Calculated properties

* YHf5N6 (C2/m), neutral N vacancy (site 2 of 2), 36-atom cell: r²SCAN mean outward shift of the defect site's first shell of neighbours 0.033 Å, largest shift of a host atom 0.070 Å
* Ag2Cu3Al2 (R3m), neutral Cu vacancy (next to 3 Al and 9 Cu), 28-atom cell: r²SCAN mean outward shift of the defect site's first shell of neighbours -0.025 Å, largest shift of a host atom 0.074 Å
* Mg3Hf2 (R-3m), neutral point defect V_Hf, 35-atom cell: r²SCAN mean outward shift of the defect site's first shell of neighbours 0.008 Å, largest shift of a host atom 0.065 Å
* Zr3Ta2Ti3Si8 (Pm), neutral point defect V_Ti (site 2 of 3), 32-atom cell: r²SCAN mean outward shift of the defect site's first shell of neighbours -0.057 Å, largest shift of a host atom 0.123 Å
* inverse spinel NiFe2O4 (Imma), neutral point defect V_Fe (4-fold site), 28-atom cell: r²SCAN mean outward shift of the defect site's first shell of neighbours 0.200 Å, largest shift of a host atom 0.284 Å
* Ti4Pt4GeSi3 (R3m), neutral point defect Pt_Ti (site 1 of 4), 36-atom cell: r²SCAN mean outward shift of the defect site's first shell of neighbours 0.047 Å, largest shift of a host atom 0.290 Å
* YScSe2 (P4/mmm), neutral point defect Sc_Se (next to 4 Sc and 2 Y), 32-atom cell: r²SCAN mean outward shift of the defect site's first shell of neighbours -0.027 Å, largest shift of a host atom 0.581 Å
* Ti5Ru2C3 (R-3m), neutral point defect V_C (site 1 of 2), 40-atom cell: r²SCAN mean outward shift of the defect site's first shell of neighbours 0.073 Å, largest shift of a host atom 0.092 Å